Simulation summary

When Cs2CdBeAu2Te4 [C222] is calculated with r2SCANh, the volume is 35 Å³ per atom. When MgGeWO6 [P42nm, tetragonal] is calculated with r2SCAN+U, the volume is 10 Å³ per atom. We ran r2SCAN meta-GGA on ScVCoB6 [P2/m] and found that its volume is 8 Å³ per atom. We ran r2SCAN meta-GGA on a (11-22) slab of Sc2B2S [P-6m2, hexagonal] and found that its surface energy is 1.7 J/m². When CaSi2B2O8 [P-3, trigonal] is calculated with r2SCAN meta-GGA, the calculated band gap is 6.8 eV. When Cu2MgGeTe4 [I-42m] is calculated with derived from AMSET without the carriers' screening of phonons (r2SCAN's bands fitted to HSE06's, with spin-orbit coupling), and from the phonons' Boltzmann equation (r2SCAN+rVV10), the peak figure of merit with holes at 600 K for the lattice scaled from 300 K is 0.57. We ran r2SCAN meta-GGA on Tc7Ni [Pmmn, orthorhombic] (no spin) and found that its formation energy is 0.0 eV per atom. When ordered Ag4Br0.5Cl0.5 [Amm2, orthorhombic] is calculated with r2SCAN meta-GGA, the formation energy is -0.2 eV per atom.